Calculated properties

ScPd3Ga3 (R-3)
functional: r²SCAN
absolute value of eQV_zz/h at the palladium nucleus: 84.0 MHz
highest Pd NQR frequency: 24.8 MHz
principal EFG component V_zz at the Ga site: 6.53 ×10²¹ V/m²
Ga quadrupolar asymmetry parameter η_Q: 0.23
absolute value of eQV_zz/h at the gallium nucleus: 27.0 MHz
highest Ga NQR frequency: 13.6 MHz

ZnAlF5 (C2/c)
functional: r²SCAN
absolute value of eQV_zz/h at the aluminum nucleus: 2.15 MHz
highest Al NQR frequency: 0.614 MHz

C18H14BrNO2S (P-1)
functional: r²SCAN+rVV10
absolute value of eQV_zz/h at the sulfur nucleus: 32.9 MHz
highest S NQR frequency: 17.0 MHz
principal EFG component V_zz at the Br site: 73.3 ×10²¹ V/m²
Br quadrupolar asymmetry parameter η_Q: 0.16
absolute value of eQV_zz/h at the bromine nucleus: 547 MHz
highest Br NQR frequency: 275 MHz

NiSb2F8 (C2/c)
functional: r²SCAN+U
absolute value of eQV_zz/h at the antimony nucleus: 478 MHz
highest Sb NQR frequency: 143 MHz

CuZnTe2 (R3m)
functional: r²SCAN+rVV10
absolute value of eQV_zz/h at the zinc nucleus: 0.523 MHz
highest Zn NQR frequency: 0.157 MHz

NiRu4Ir4 (I4/mmm)
functional: r²SCAN
absolute value of eQV_zz/h at the ruthenium nucleus: 32.3 MHz
highest Ru NQR frequency: 9.57 MHz

Li4HfVO6 (C2)
functional: r²SCAN+U
absolute value of eQV_zz/h at the vanadium nucleus: 6.65 MHz
highest V NQR frequency: 1.42 MHz

TaMnRuPt (Pmmm)
functional: r²SCAN
absolute value of eQV_zz/h at the manganese nucleus: 3.94 MHz
highest Mn NQR frequency: 1.13 MHz
principal EFG component V_zz at the Ru site: -4.38 ×10²¹ V/m²
Ru quadrupolar asymmetry parameter η_Q: 0.68
absolute value of eQV_zz/h at the ruthenium nucleus: 48.7 MHz
highest Ru NQR frequency: 13.6 MHz

BaAu2Al2 (I4/mmm)
functional: r²SCAN
absolute value of eQV_zz/h at the aluminum nucleus: 2.27 MHz
highest Al NQR frequency: 0.681 MHz

C14H14CoN2O8 (P-1)
functional: r²SCAN+rVV10
absolute value of eQV_zz/h at the cobalt nucleus: 132 MHz
highest Co NQR frequency: 27.0 MHz

CdMnIn2Cl6 (R-3)
functional: r²SCAN+U+rVV10
absolute value of eQV_zz/h at the chlorine nucleus: 18.4 MHz
highest Cl NQR frequency: 9.21 MHz

CaNiSi (C2/m)
functional: r²SCAN
absolute value of eQV_zz/h at the nickel nucleus: 9.75 MHz
highest Ni NQR frequency: 4.89 MHz
principal EFG component V_zz at the Si site: 3.70 ×10²¹ V/m²
Si quadrupolar asymmetry parameter η_Q: 0.69

La3MgAlSe7 (P63)
functional: r²SCAN+rVV10
absolute value of eQV_zz/h at the magnesium nucleus: 0.197 MHz
highest Mg NQR frequency: 0.059 MHz
principal EFG component V_zz at the Al site: -0.078 ×10²¹ V/m²
Al quadrupolar asymmetry parameter η_Q: 0.00
absolute value of eQV_zz/h at the aluminum nucleus: 0.276 MHz
highest Al NQR frequency: 0.083 MHz

Rb2K3IO6 (C2/m)
functional: r²SCAN
absolute value of eQV_zz/h at the iodine nucleus: 25.8 MHz
highest I NQR frequency: 7.68 MHz

CuPtSbS2 (Cmc21)
functional: r²SCAN
absolute value of eQV_zz/h at the antimony nucleus: 318 MHz
highest Sb NQR frequency: 95.1 MHz

C18H20B2F6MnN12Sb (P-1)
functional: r²SCAN+rVV10
absolute value of eQV_zz/h at the antimony nucleus: 5.78 MHz
highest Sb NQR frequency: 1.55 MHz
principal EFG component V_zz at the B site: -1.56 ×10²¹ V/m²
B quadrupolar asymmetry parameter η_Q: 0.03
absolute value of eQV_zz/h at the boron nucleus: 1.53 MHz
highest B NQR frequency: 0.767 MHz

MnFe2CoP2 (Pmc21)
functional: r²SCAN
absolute value of eQV_zz/h at the cobalt nucleus: 10.9 MHz
highest Co NQR frequency: 2.33 MHz

ZnCrTeO6 (P-31c)
functional: r²SCAN
absolute value of eQV_zz/h at the chromium nucleus: 25.5 MHz
highest Cr NQR frequency: 12.8 MHz
principal EFG component V_zz at the Te site: 9.51 ×10²¹ V/m²
Te quadrupolar asymmetry parameter η_Q: 0.23
principal EFG component V_zz at the O site: -11.2 ×10²¹ V/m²
O quadrupolar asymmetry parameter η_Q: 0.76

BaNbO(IO3)5 (Cc)
functional: r²SCAN
absolute value of eQV_zz/h at the niobium nucleus: 10.0 MHz
highest Nb NQR frequency: 1.57 MHz

SrCaCuGa (Amm2)
functional: r²SCAN
absolute value of eQV_zz/h at the calcium nucleus: 1.58 MHz
highest Ca NQR frequency: 0.313 MHz
principal EFG component V_zz at the Cu site: -4.59 ×10²¹ V/m²
Cu quadrupolar asymmetry parameter η_Q: 0.71
absolute value of eQV_zz/h at the copper nucleus: 24.4 MHz
highest Cu NQR frequency: 13.2 MHz

RbCuPuCl5 (C2/c)
functional: r²SCAN+U
absolute value of eQV_zz/h at the copper nucleus: 4.50 MHz
highest Cu NQR frequency: 2.32 MHz

BaCaMg2Au4 (R-3m)
functional: r²SCAN
absolute value of eQV_zz/h at the calcium nucleus: 1.55 MHz
highest Ca NQR frequency: 0.332 MHz
principal EFG component V_zz at the Mg site: 2.50 ×10²¹ V/m²
Mg quadrupolar asymmetry parameter η_Q: 0.00
absolute value of eQV_zz/h at the magnesium nucleus: 12.0 MHz
highest Mg NQR frequency: 3.61 MHz

Ac3Cu2MnO9 (P-3m1)
functional: r²SCAN+U
absolute value of eQV_zz/h at the manganese nucleus: 15.4 MHz
highest Mn NQR frequency: 4.63 MHz

RbGePo3 (P-1)
functional: r²SCAN+rVV10
absolute value of eQV_zz/h at the germanium nucleus: 23.7 MHz
highest Ge NQR frequency: 3.75 MHz